First-principles data

When amorphous Ge43Si20Se37 (at.%) is calculated with r²SCAN (remark: a learned potential made the glass), the DC dielectric constant is 14.258.

When amorphous H11N26Si63 (ρ = 2.630 g/cm³) is calculated with r²SCAN (remark: a learned potential made the glass), the DC dielectric constant is 14.972.

When amorphous Nb2O5–Ta2O5 (59 mol% Nb2O5, 41 mol% Ta2O5) is calculated with r²SCAN (remark: a learned potential made the glass), the DC dielectric constant is 21.917.

We ran r²SCAN on amorphous SnO2–Al2O3–In2O3–ZnO (84.9 mol% SnO2, 3.8 mol% Al2O3, 3.8 mol% In2O3, 7.5 mol% ZnO) (remark: a learned potential made the glass) and found that its DC dielectric constant is 14.717.

When amorphous Nb2O5–SiO2 (37.9 mol% Nb2O5, 62.1 mol% SiO2) is calculated with r²SCAN (remark: a learned potential made the glass), the DC dielectric constant is 10.618.

We ran r²SCAN on amorphous HfO2–ZrO2–Al2O3 (55 mol% HfO2, 39.2 mol% ZrO2, 5.8 mol% Al2O3) (remark: a learned potential made the glass) and found that its DC dielectric constant is 21.453.

We ran r²SCAN on amorphous Si59H32N9 at 2.355 g/cm³ (remark: a learned potential made the glass) and found that its DC dielectric constant is 15.322.

When amorphous Ge40Te34Se26 (at.%) is calculated with r²SCAN (remark: a learned potential made the glass), the DC dielectric constant is 20.658.

We ran r²SCAN on amorphous Ta2O5–ZrO2–SiO2 (47.1 mol% Ta2O5, 32.4 mol% ZrO2, 20.6 mol% SiO2) (remark: a learned potential made the glass) and found that its DC dielectric constant is 15.616.

We ran r²SCAN on amorphous Hf0.47Si0.24La0.17Y0.12O1.54N0.21 (remark: a learned potential made the glass) and found that its DC dielectric constant is 16.495.

We ran r²SCAN on amorphous La0.54Hf0.46O0.99N0.49 (remark: a learned potential made the glass) and found that its DC dielectric constant is 22.925.

We ran r²SCAN on amorphous Al2O3–Y2O3–La2O3 (62 mol% Al2O3, 31 mol% Y2O3, 7 mol% La2O3) (remark: a learned potential made the glass) and found that its DC dielectric constant is 12.826.

We ran r2SCAN+rVV10 on amorphous Ge7Te38Se55 (at.%) (remark: a learned potential made the glass) and found that its relative permittivity ε_r (static) is 22.0.

We ran r²SCAN on amorphous La2O3–Ta2O5–HfO2 (80.2 mol% La2O3, 8.5 mol% Ta2O5, 11.3 mol% HfO2) (remark: a learned potential made the glass) and found that its DC dielectric constant is 25.312.

We ran r²SCAN on amorphous Ta51Zr26Ti23 oxide (remark: a learned potential made the glass) and found that its DC dielectric constant is 18.788.

We ran r²SCAN on amorphous B64H16Si12C8 at 2.343 g/cm³ (remark: a learned potential made the glass) and found that its DC dielectric constant is 13.755.

We ran r²SCAN on amorphous Ge39Te37Se24 (at.%) (remark: a learned potential made the glass) and found that its DC dielectric constant is 17.468.

When amorphous HfO2–TiO2–La2O3 (57.8 mol% HfO2, 35.3 mol% TiO2, 7 mol% La2O3) is calculated with r²SCAN (remark: a learned potential made the glass), the DC dielectric constant is 23.007.

When amorphous Ge31Sb23Se25Te21 is calculated with r²SCAN (remark: a learned potential made the glass), the DC dielectric constant is 32.935.

We ran r²SCAN on amorphous Hf66Ta34 oxide (remark: a learned potential made the glass) and found that its DC dielectric constant is 18.660.

We ran r²SCAN on amorphous Zr0.36Hf0.23Al0.22Si0.19ON0.59 (remark: a learned potential made the glass) and found that its DC dielectric constant is 16.434.

We ran r²SCAN on amorphous Ga2O3-In2O3 (molar ratio 65:35) (remark: a learned potential made the glass) and found that its DC dielectric constant is 14.407.

When amorphous B2O3–Al2O3–SiO2–MgO (56 mol% B2O3, 16.4 mol% Al2O3, 17.2 mol% SiO2, 10.3 mol% MgO) is calculated with r²SCAN (remark: a learned potential made the glass), the DC dielectric constant is 4.148.

We ran r²SCAN on amorphous In20Ge19Te61 (at.%) (remark: a learned potential made the glass) and found that its DC dielectric constant is 26.822.

We ran r²SCAN on amorphous Ge49As11Se31Te9 (remark: a learned potential made the glass) and found that its DC dielectric constant is 24.145.

When amorphous Al80Si12B8 oxynitride with 27% N is calculated with r²SCAN (remark: a learned potential made the glass), the DC dielectric constant is 8.721.

When amorphous Ge14Sb14Se72 (at.%) is calculated with r²SCAN (remark: a learned potential made the glass), the DC dielectric constant is 12.217.

When amorphous Si0.7La0.21B0.09O0.91N0.63 is calculated with r²SCAN (remark: a learned potential made the glass), the DC dielectric constant is 10.481.

When amorphous HfO2-ZrO2 (molar ratio 61:39) is calculated with r²SCAN (remark: a learned potential made the glass), the DC dielectric constant is 20.588.

When amorphous Al78B10Li7Si5 oxide is calculated with r²SCAN (remark: a learned potential made the glass), the DC dielectric constant is 7.904.

When amorphous ZrO2–TiO2–Al2O3 (60 mol% ZrO2, 28.9 mol% TiO2, 11.1 mol% Al2O3) is calculated with r²SCAN (remark: a learned potential made the glass), the DC dielectric constant is 21.207.

We ran r²SCAN on amorphous SiO2–CaO (73 mol% SiO2, 27 mol% CaO) (remark: a learned potential made the glass) and found that its DC dielectric constant is 6.479.